## AuCuO2 (P6_3/mmc, No. 194)
GGA-PBEsol results
density of states within about 0.4 eV of the Fermi level: 0.723 states/eV per atom
spin polarisation near the Fermi level: 2.59 %
largest spin moment on one atom: 0.466 μB

## tritin tetraoxide (P2_1/c, No. 14), sodium incorporated on the tin sublattice (3-fold site), 1 in 12
MS-B86bl results
remark: doubtful: it includes the strain energy of another functional's geometry
substitution energy: 0.83 eV

## PtZrHfTe6 (P3m1, No. 156), neutral vacant zirconium site, 36-atom cell
HSE06+D3(BJ) results
density of states within about 0.4 eV of the Fermi level: 0.269 states/eV per atom

## RuTi2B2 (P4/mbm, No. 127), (100) surface, 11.6 Å film
HISS results
work function: 3.77 eV

## RhIr2Te6 (C2/m), Sb substituting for Ir, 1 in 12
r2SCAN+SOC results
remark: doubtful: it includes the strain energy of another functional's geometry
substitution energy: 1.87 eV

## Pd7YSi2 (I4/mmm, No. 139), neutral interstitial hydrogen, 30-atom cell
r²SCAN results
density of states within about 0.4 eV of the Fermi level: 0.269 states/eV per atom

## Hf4Te3SeH4I4 (R3m, No. 160)
SCAN+rVV10 results
remark: doubtful: it includes the strain energy of another functional's geometry
formation energy: -0.94 eV per atom

## In3Ag5 (Cmmm, No. 65), platinum incorporated on the silver sublattice (site 1 of 3), 1 in 20
GGA-PBEsol results
density of states within about 0.4 eV of the Fermi level: 0.315 states/eV per atom

## copper germanium sulphide (Imm2, No. 44), indium incorporated on the germanium sublattice, 1 in 5
optPBE-vdW results
density of states within about 0.4 eV of the Fermi level: 0.254 states/eV per atom

## GaV4C2 (Cmcm, No. 63), indium incorporated on the gallium sublattice, 1 in 6
GGA-PBEsol results
substitution energy: 1.58 eV

## Sc3CuZn3Si2 (P-62m), (10-10) surface, 22.1 Å film
GGA-PBEsol results
density of states within about 0.2 eV of the Fermi level: 0.398 states/eV per atom

## ordered GeS0.25Se0.75 (Pc, No. 7), neutral vacant germanium site (site 4 of 4), 32-atom cell, from the pure elements
HSE results
remark: doubtful: it includes the strain energy of another functional's geometry
formation energy: 1.28 eV

## rhodium monoarsenide, (100) thin film, about 11 Å thick, with P for the outermost As
GGA-PBEsol results
density of states within about 0.2 eV of the Fermi level: 0.558 states/eV per atom

## Ni5Pd (P-6m2, No. 187), (11-20) surface, 6.3 Å film
HSE results
density of states within about 0.2 eV of the Fermi level: 0.182 states/eV per atom
spin polarisation near the Fermi level: -2.63 %
largest spin moment on one atom: 1.199 μB

## In2Sc4O (I4/mmm, No. 139), (001) surface, 22.6 Å film
v2-sregTM results
work function: 3.65 eV

## InAl2As3 (Cmc21), (110) surface, 12.3 Å film
r2SCAN+SOC results
remark: doubtful: it includes the strain energy of another functional's geometry
surface energy: 0.66 J/m²

## NbYN2O (Pmc2_1, No. 26)
r2SCAN+D3(BJ) results
electron effective mass: 1.04 electron masses

## RuMnBaP2 (I-4m2, No. 119), (100) surface, 5.8 Å film
WC results
magnetic moment: 0.50 μB per atom

## InHfMg2 (P4/mmm, No. 123), neutral interstitial indium, 32-atom cell, from the pure elements
HSE results
remark: doubtful: it includes the strain energy of another functional's geometry
formation energy: 2.22 eV

## ZrHf2Ba2O8 (C2/m, No. 12)
r²SCAN results
remark: doubtful
hole mass (harmonic mean over directions): 3.122 m_e

## PbCdO3 (R-3, No. 148), (10-11) surface, 9.3 Å film
r²SCAN results
electron affinity: 6.01 eV

## CaCs2F4 (I4/mmm, No. 139), (001) surface, 22.1 Å film
r²SCAN results
remark: doubtful
computed smallest direct gap: 6.256 eV

## In2Ga4As5Sb (C2), neutral As interstitial, 24-atom cell, from the pure elements
r2SCAN+D3(BJ) results
remark: doubtful: it includes the strain energy of another functional's geometry
formation energy: 2.70 eV

## Bi4Sc5Te (I4/m, No. 87), (110) surface, 13.2 Å film
r2SCAN+SOC results
work function: 3.81 eV